* amorphous Ga-Zn oxide (Ga:Zn = 1:5), Zn atom (bonded to 4 O; 3.64 Å from the defect) at an O vacancy with one H 2.6 Å away (charge -1; as H on metal; the missing O was bonded to 1 Ga and 2 Zn; the metals nearest to the vacant site are Zn at 1.4 Å, Zn at 1.5 Å, Zn at 1.8 Å, Ga at 2.5 Å and Zn at 2.9 Å): r²SCAN (remark: not checked against measurements; a learned potential made the glass; it may ionize in a larger cell; metals trap two of the electrons, and in HSE06 such forms are almost never as stable as charge +1; without the cell's charged background, about 0.2 eV higher per unit of positive charge; with the core hole its sign may differ) initial-state chemical shift of the Zn 1s binding energy from its mean in the defect-free film -0.01 eV, initial-state chemical shift of the Zn 1s XPS binding energy from the same atom's defect-free value -0.03 eV
* underdense amorphous InGaZnO4 of density 5.53 g/cm³, Zn atom (bonded to 4 O; 3.39 Å from the defect) at interstitial H (charge -1; as H on metal; nearest metals Ga at 1.5 Å, Ga at 2.7 Å, Ga at 2.8 Å, Ga at 3.2 Å and Zn at 3.3 Å): r²SCAN (remark: not checked against measurements; a learned potential made the glass; usually not the lowest form at this charge; includes a lasting rearrangement of the glass; without the cell's charged background, about 0.2 eV higher per unit of positive charge; with the core hole its sign may differ) initial-state chemical shift of the Zn 1s binding energy from its mean in the defect-free film -0.33 eV, initial-state chemical shift of the Zn 1s XPS binding energy from the same atom's defect-free value -0.36 eV
* In-Ga-Zn oxide (amorphous, 2:3:1 metal atomic ratio), Zn atom (bonded to 4 O; 2.19 Å from the defect) at an O vacancy (charge 0; the missing O was bonded to 1 In, 1 Ga and 1 Zn; nearest metals In at 1.8 Å, Ga at 2.0 Å, Zn at 2.2 Å, In at 3.3 Å and In at 3.5 Å): r²SCAN (remark: not checked against measurements; a learned potential made the glass; includes a lasting rearrangement of the glass; with the core hole its sign may differ) initial-state chemical shift of the Zn 1s binding energy from its mean in the defect-free film 0.11 eV, initial-state chemical shift of the Zn 1s XPS binding energy from the same atom's defect-free value 0.28 eV
* amorphous Ga-Zn oxide (Ga:Zn = 2:1), Zn atom (bonded to 4 O; 3.70 Å from the defect) at an O vacancy (charge +2; the missing O was bonded to 2 Ga and 1 Zn; nearest metals Ga at 2.0 Å, Ga at 2.4 Å, Zn at 2.9 Å, Ga at 3.0 Å and Zn at 3.7 Å): r²SCAN (remark: not checked against measurements; a learned potential made the glass; includes a lasting rearrangement of the glass; without the cell's charged background, about 0.2 eV higher per unit of positive charge; with the core hole its sign may differ) initial-state chemical shift of the Zn 1s binding energy from its mean in the defect-free film 0.34 eV, initial-state chemical shift of the Zn 1s XPS binding energy from the same atom's defect-free value 0.28 eV
* amorphous In-Zn oxide (In:Zn = 1:2), Zn atom (bonded to 3 O; to 4 O without the defect; 1.63 Å from the defect) at an O vacancy (charge 0; the missing O was bonded to 2 In and 1 Zn; nearest metals Zn at 1.6 Å, In at 1.7 Å, In at 1.8 Å, In at 3.3 Å and Zn at 3.6 Å): r²SCAN (remark: not checked against measurements; a learned potential made the glass; with the core hole its sign may differ) initial-state chemical shift of the Zn 1s binding energy from its mean in the defect-free film 0.82 eV, initial-state chemical shift of the Zn 1s XPS binding energy from the same atom's defect-free value 1.26 eV
* amorphous In-Ga-Zn oxide (In:Ga:Zn = 5:1:6), Zn atom (bonded to 4 O; 2.24 Å from the defect) at an O vacancy (charge +2; the missing O was bonded to 1 In, 1 Ga and 2 Zn; nearest metals Zn at 1.9 Å, Zn at 2.2 Å, Ga at 2.4 Å, In at 2.6 Å and Zn at 3.1 Å): r²SCAN (remark: not checked against measurements; a learned potential made the glass; without the cell's charged background, about 0.2 eV higher per unit of positive charge; with the core hole its sign may differ) initial-state chemical shift of the Zn 1s binding energy from its mean in the defect-free film 0.53 eV, initial-state chemical shift of the Zn 1s XPS binding energy from the same atom's defect-free value 0.27 eV
* In-Ga-Zn oxide (amorphous, 1:1:4 metal atomic ratio), Zn atom (bonded to 3 O; 3.96 Å from the defect) at interstitial H (charge -1; as a hydroxyl; nearest metals Zn at 2.5 Å, In at 2.6 Å, Zn at 2.9 Å, In at 2.9 Å and Zn at 3.4 Å): r²SCAN (remark: not checked against measurements; a learned potential made the glass; metals trap two of the electrons, and in HSE06 such forms are almost never as stable as charge +1; includes a lasting rearrangement of the glass; without the cell's charged background, about 0.2 eV higher per unit of positive charge; with the core hole its sign may differ) initial-state chemical shift of the Zn 1s binding energy from its mean in the defect-free film 0.61 eV, initial-state chemical shift of the Zn 1s XPS binding energy from the same atom's defect-free value 0.17 eV
* In-Ga-Zn oxide (amorphous, 1:2:1 metal atomic ratio), Zn atom (bonded to 4 O; 3.59 Å from the defect) at an O vacancy (charge +2; the missing O was bonded to 2 Ga and 1 Zn; nearest metals Ga at 2.5 Å, Zn at 2.7 Å, Ga at 2.7 Å, Ga at 2.9 Å and Ga at 3.1 Å): r²SCAN (remark: not checked against measurements; a learned potential made the glass; without the cell's charged background, about 0.2 eV higher per unit of positive charge; with the core hole its sign may differ) initial-state chemical shift of the Zn 1s binding energy from its mean in the defect-free film 0.04 eV, initial-state chemical shift of the Zn 1s XPS binding energy from the same atom's defect-free value 0.08 eV